DFT results

We ran hybrid DFT (HSE06) on a neutral Sr vacancy in Ba3Sr (Cmcm) (32-atom cell) and found that its electronic density of states near the Fermi level (within about 0.4 eV) is 1.290 states/eV per atom.

We ran r2SCAN+D3(BJ) on substitutional Ga on the Si site in CuSiY (Pmmm, No. 47) (1 in 8) and found that its electronic density of states near the Fermi level (within about 0.4 eV) is 0.462 states/eV per atom.